DFT results

| formula | symmetry | case | theory | remark | result |
|---|---|---|---|---|---|
| Ta4Os2NiPdSn4 | I-4 | (001) biaxial strain, ε = -1.5% | DFT (PBEsol) | doubtful | direction-averaged hole mass mh (harmonic mean) 0.460 m0 |
| Ti5Fe4Rh | P4/mmm | - | SevenNet-0 (machine-learned potential) | - | ΔEf -0.54 eV/atom |
| Hf3ZrO8 | I-42m | - | r2SCAN meta-GGA | - | volume 11.1 Å³ per atom |
| KGaGeO4 | I-4 | ε_[110] = -1%, uniaxial | r2SCAN meta-GGA | - | elastic strain energy 0.402 meV atom⁻¹; uniaxial stress (tension positive) -0.650 GPa |